Simulation summary

Within r²SCAN, rhombohedral CuLuO3 (No. 167) is found to have a DOS within ~0.2 eV of EF of 0.229 states/eV per atom.

Within HISS, TaPt2Al5 (I4/mmm) is found to have a DOS within ~0.2 eV of EF of 0.270 states/eV per atom.

Hf3Zr3GeSi2 (P-62m) (+1.5% biaxial strain in the (11-20) plane, other dimensions held) was studied in r²SCAN, where its DOS within ~0.2 eV of EF equals 0.501 states/eV per atom, its E_strain equals 8.401 meV atom⁻¹ and its direction-averaged in-plane stress σip (positive for tension) equals 4.358 GPa.

orthorhombic V2TaSi6 (No. 21) (at 2.5 GPa) was studied in SG4, where its DOS within ~0.2 eV of EF equals 0.488 states/eV per atom.

InTaNi2 (P4/mmm) was studied in AM05, where its DOS within ~0.2 eV of EF equals 0.651 states/eV per atom and its Fermi-surface average of vF equals 3.406 10⁵ m/s.

Within PBEsol, GaAl3N2As2 (Cm) is found to have a DOS within ~0.2 eV of EF of 0.046 states/eV per atom.

rhombohedral AgPt (No. 166) (+1% biaxial strain in the (0001) plane) was studied in r²SCAN, where its DOS within ~0.2 eV of EF equals 0.662 states/eV per atom, its Fermi-surface average of vF equals 5.447 10⁵ m/s, its E_strain equals 2.963 meV atom⁻¹ and its direction-averaged in-plane stress σip (positive for tension) equals 2.937 GPa.

Within optB88-vdW, cubic perovskite SrNbO3 (Pm-3m) (-1% biaxial strain in the (001) plane) is found to have a DOS within ~0.2 eV of EF of 0.241 states/eV per atom.

Within v2-sregTM, rhombohedral Pt2PdSi4 (No. 166) (-1.6% biaxial strain in the (0001) plane) is found to have a DOS within ~0.2 eV of EF of 0.336 states/eV per atom.

Within r²SCAN, HgCdTeSe (P4/mmm) is found to have a DOS within ~0.2 eV of EF of 0.334 states/eV per atom and a Fermi-surface average of vF of 6.523 10⁵ m/s.

Within optB88-vdW, tetragonal Co5Sc4Mg (No. 123) is found to have a DOS within ~0.2 eV of EF of 0.497 states/eV per atom.

Within SOGGA, hexagonal Cu2Ni5Ru (No. 187) (at 10 GPa) is found to have a DOS within ~0.2 eV of EF of 1.574 states/eV per atom, a spin polarization around the Fermi energy of -61.82 % and a maximum local spin moment of 0.619 μ_B.